| crystal | space group | case | method | remark | result |
|---|---|---|---|---|---|
| Cu5Ta | P-62m | +2% uniaxial strain along [0001] | ADP (force field) | doubtful: it relaxed to a cell whose proportions differ from the given one's by over 8% | ΔE vs. the undeformed cell 2.186 meV atom⁻¹; σ (uniaxial, tension positive) 2.403 GPa |
| indium antimonide | Cmcm | +2% biaxial strain in the (100) plane, other dimensions held | PET-OMat-S (machine-learned potential) | - | ΔE vs. the undeformed cell 6.039 meV atom⁻¹; half-trace of the in-plane stress tensor (compression negative) 1.510 GPa |
| Li4HF3 | Pm-3m | +0.75% uniaxial strain along [111] | DFT (r2SCAN) | - | ΔE vs. the undeformed cell 0.101 meV atom⁻¹; σ (uniaxial, tension positive) 1.276 GPa |
| Cd2MgTe3 | Cc | -0.5% uniaxial strain along [010] | MACE-MPA-0 (machine-learned potential) | - | ΔE vs. the undeformed cell 0.095 meV atom⁻¹; σ (uniaxial, tension positive) -0.168 GPa |
| BiSr3O6 | R-3 | +1% uniaxial strain along [0001], other dimensions held | DFT (PBEsol) | - | ΔE vs. the undeformed cell 0.393 meV atom⁻¹; σ (uniaxial, tension positive) 1.054 GPa |
| Mn4WHf | F-43m | +1.5% uniaxial strain along [111] | DFT (PBEsol) | - | ΔE vs. the undeformed cell 2.512 meV atom⁻¹; σ (uniaxial, tension positive) 4.179 GPa |
| chalcopyrite AgGaS2 | I-42d | +1.6% biaxial strain in the (110) plane | DFT (PBEsol) | doubtful: two programs disagree under PBEsol | ΔE vs. the undeformed cell 3.590 meV atom⁻¹ |
| Al5GaAs6 | Pmm2 | +2.4% biaxial strain in the (001) plane, other dimensions held | GFN1-xTB (tight binding) | - | ΔE vs. the undeformed cell 10.54 meV atom⁻¹; half-trace of the in-plane stress tensor (compression negative) 3.015 GPa |
| YLiCs2I6 | Fm-3m | -1% uniaxial strain along [110] | DFT (PBEsol) | - | ΔE vs. the undeformed cell 0.310 meV atom⁻¹; σ (uniaxial, tension positive) -0.233 GPa |
| Bi2Se | P-3m1 | +1.5% shear strain between [11-20] and [1-100] | PET-OMat-S+D3(BJ) (machine-learned potential) | - | ΔE vs. the undeformed cell 0.313 meV atom⁻¹; shear stress τ 0.240 GPa |
| AlIn2AsSb2 | F222 | +3% uniaxial strain along [001], other dimensions held | MACE-MPA-0 (machine-learned potential) | - | ΔE vs. the undeformed cell 5.554 meV atom⁻¹; σ (uniaxial, tension positive) 2.250 GPa |
| Hg6S4SeTe | P3m1 | -3% uniaxial strain along [11-20], other dimensions held | PET-OMat-S (machine-learned potential) | - | ΔE vs. the undeformed cell 5.148 meV atom⁻¹; σ (uniaxial, tension positive) -1.903 GPa |
| ZnCu2GeTe4 | Ama2 | +0.75% uniaxial strain along [010] | DFT (PBEsol) | - | ΔE vs. the undeformed cell 0.295 meV atom⁻¹; σ (uniaxial, tension positive) 0.461 GPa |
| Ni7W | P-6m2 | +1.5% uniaxial strain along [1-100] | EAM (force field) | - | ΔE vs. the undeformed cell 0.522 meV atom⁻¹; σ (uniaxial, tension positive) 1.231 GPa |
| Cs2KRbMg2Cd2Sb4 | Fmm2 | +2.4% uniaxial strain along [100], other dimensions held | PET-OMAD-S (machine-learned potential) | - | ΔE vs. the undeformed cell 2.513 meV atom⁻¹; σ (uniaxial, tension positive) 0.972 GPa |
| SnPbTe2 | P4/mmm | -2.25% biaxial strain in the (001) plane | DFT (PBEsol) | - | ΔE vs. the undeformed cell 15.05 meV atom⁻¹; half-trace of the in-plane stress tensor (compression negative) -3.540 GPa |
| Ga2S2Te | I4_1md | -3% biaxial strain in the (110) plane, other dimensions held | SevenNet-0 (machine-learned potential) | - | ΔE vs. the undeformed cell 7.570 meV atom⁻¹; half-trace of the in-plane stress tensor (compression negative) -1.604 GPa |
| ordered Cd0.2Zn0.8O | I4/mmm | +2% biaxial strain in the (001) plane, other dimensions held | MACE-MPA-0 (machine-learned potential) | - | ΔE vs. the undeformed cell 8.193 meV atom⁻¹; half-trace of the in-plane stress tensor (compression negative) 5.634 GPa |
| KTaO3 | Pm-3m | +0.5% biaxial strain in the (110) plane | r2SCAN-L | - | ΔE vs. the undeformed cell 0.653 meV atom⁻¹; half-trace of the in-plane stress tensor (compression negative) 2.001 GPa |
| Sn6Ge5Si | P3m1 | -1.6% biaxial strain in the (0001) plane | SevenNet-l3i5 (machine-learned potential) | - | ΔE vs. the undeformed cell 3.300 meV atom⁻¹; half-trace of the in-plane stress tensor (compression negative) -1.127 GPa |
| FeGa3 | P42/mnm | +4.5% shear strain between [100] and [001] | DFT (r2SCAN) | - | ΔE vs. the undeformed cell 8.793 meV atom⁻¹; shear stress τ 4.023 GPa |
| ordered Hf0.75Zr0.25O2 | Amm2 | +2% biaxial strain in the (001) plane | DFT (PBEsol) | - | ΔE vs. the undeformed cell 15.58 meV atom⁻¹; half-trace of the in-plane stress tensor (compression negative) 11.03 GPa |
| TlBa2SbO6 | Fm-3m | -1.5% biaxial strain in the (001) plane | DFT (r2SCAN) | - | ΔE vs. the undeformed cell 5.670 meV atom⁻¹; half-trace of the in-plane stress tensor (compression negative) -3.996 GPa |
| Mn2Co3NiAu2N | Fmm2 | -0.75% biaxial strain in the (001) plane | MACE-MPA-0 (machine-learned potential) | - | ΔE vs. the undeformed cell 0.993 meV atom⁻¹; half-trace of the in-plane stress tensor (compression negative) -1.725 GPa |